{"compound": "amorphous Ga-Zn-O with Ga:Zn = 5:1", "system": "O atom (of a hydroxyl; neighbours Ga at 2.06 Å (which has 6 O), Zn at 2.07 Å (4 O), Ga at 2.25 Å (5 O); H at 0.971 Å; 0.97 Å from the defect) at interstitial H (charge +1; as a hydroxyl; nearest metals Ga at 2.3 Å, Zn at 2.3 Å, Ga at 2.6 Å, Ga at 2.7 Å and Ga at 2.8 Å), broadened by 1 eV, energy scale aligned to the experimental peak of ZnO", "method": "r²SCAN with a full core hole", "remark": "not checked against measurements; a learned potential made the glass; includes a lasting rearrangement of the glass", "peak cross-section of the O K-edge absorption (1st of 2 peaks) [Mb]": 1.42, "peak cross-section of the O K-edge absorption (2nd of 2 peaks) [Mb]": 0.96}
{"compound": "amorphous InGaZnO4 of low density (5.24 g/cm³)", "system": "mean spectrum of 8 random O atoms, defect-free, quenched sample 8, 1 eV broadening, energy scale calibrated to ZnO's measured peak", "method": "r²SCAN with half a core hole", "remark": "not checked against measurements; a learned potential made the glass", "peak cross-section of the O K-edge absorption (the only peak) [Mb]": 1.02}